Simulation summary

bare wurtzite ZnO(10-10), surface Zn atom (bonded to 3 O, and to O of the adsorbate; level with the adsorbate-free surface's top heavy atom) beside intact adsorbed EtOH, coverage 0.75 per nm² by PBEsol ΔSCF on r²SCAN+rVV10 geometries -> Zn 2p3/2 chemical shift referenced to the substrate's own Zn 2p3/2 line 0.21 eV